First-principles data

[r2SCAN] Ga₃BP₄ (R3m), under uniaxial strain of -1% in the [0001] direction (remark: without LO-TO splitting): highest zone-center phonon frequency = 735 cm-1
[PBEsol+D3(BJ)] Bi₂SO₆ (Ccce): calculated band gap = 2.43 eV